When the O atom (of those within 4 Å) whose 1s level changes most at an O vacancy (charge +2) in amorphous multicomponent oxide with In, Ga and Zn cations in a mole ratio of 4:1:1 is calculated with LAK with a full core hole on r²SCAN geometries (remark: such values missed their lab check; a learned potential made the glass; some sites include a lasting rearrangement of the glass), the mean O K-edge NEXAFS onset of the 3 sites having 3 In as bonded neighbours (threshold of 0.25 Mb, spectra broadened by 1 eV and calibrated to the experimental peak of ZnO) is 530.88 eV, the 16-site mean of the normalised first moment M_1/M_0 of the O K-edge XAS (528–548 eV integration window, 1 eV broadening, calibrated against the measured ZnO peak) is 538.33 eV, the O K-edge absorption centroid (528–548 eV, 1 eV broadening, calibrated to the measured ZnO peak, minimum over 16 sites) is 537.93 eV, the O K-edge NEXAFS centroid position over 528–548 eV, highest among 16 sites, after broadening by 1 eV and aligning to the peak measured for ZnO is 538.89 eV, the 1σ spread of the O K-edge absorption centroid over 16 sites is 0.27 eV and the O K-edge XAS centroid (528–548 eV, 1 eV broadening, calibrated to the measured ZnO peak), averaged over the 3 sites bonded to 2 In and 1 Ga is 538.32 eV.

We ran r²SCAN with HSE06 band edges on the Y_C defect in diamond (carbon) (remark: this method missed its lab check) and found that its lowest stable net charge is -1 e.

When the reaction Ni(acac)2* → Ni(CH3C(O)CHC(CH2)O)(acac)* + H* on Ni/Si-terminated NiSi(111) precovered with 2.6 Si per nm² (1.54 nm² cell, acac: acetylacetonate) is calculated with RPBE//rev-vdW-DF2 (remark: the reactant is unbound in this method, so this means little), the reaction barrier measured from the adsorbed reactant is 1.38 eV.

When a neutral Ir atom interacting with a neutral Pt atom in vacuum (lowest-lying electronic state obtained) is calculated with scalar-relativistic r²SCAN, the ΔE from the lowest to the next-lowest electronic configuration found at R = 1.8 Å is 0.52 eV and the ΔE from the lowest to the next-lowest electronic configuration found at R = 2 Å is 0.03 eV.

We ran r²SCAN+rVV10 on the reaction H* + H* → H2(g) (recombinative desorption) with one atom from each of two neighbouring top atoms that aren't dimerised (SiH-H and SiH-H) on hydrogen-terminated Si(001)-2×1 surface (lateral cell area of 2.36 nm²) (remark: this method missed its lab check on barriers; a lower path may exist) and found that its E_act is 2.71 eV and its reverse barrier from the adsorbed products is 2.54 eV.

When O at the [1-210](10-11) STGB in hcp Ru (tilt axis [1-210], boundary plane (10-11)) (solute coverage of one atom per 0.66 nm²) is calculated with r2SCAN (remark: this method missed its lab check), the segregation energy at the most stable site, relative to an interstitial site in bulk Ru (negative = favorable segregation) is -0.85 eV.

We ran transition-state theory on optB88-vdW//r²SCAN+rVV10 on TiCl4 adsorbed on a full inhibitor layer of aniline (bound by aniline + OH* → C6H6N* + H2O; 2.7 per nm²), less one molecule per cell, on a-TiO2 slab with 4.1 surface OH per nm² (1.46 nm² surface unit cell, gas-phase pressure of 10 Pa) (remark: not checked against measurements; one patch of a glass that a learned potential made; with estimated vibrations) and found that its base-10 logarithm of the equilibrium fractional coverage of the intact adsorbate at 250 °C, without reactions is 0.0.

When an N atom (bonded to 2 C and Hf, and to Mg of the surface; N-C 1.46 Å, N-Hf 2.15 Å, N-surface Mg 2.29 Å; one of 2 alike) of intact adsorbed Hf(NMe2)4 on clean MgO(100) (surface coverage 0.71 nm⁻²) is calculated with HSE06 ΔSCF on r²SCAN+rVV10 geometries (remark: not checked against measurements), the N 1s binding energy shift relative to N bonded to 2 C and one Hf in gas-phase TDMAH is -0.60 eV.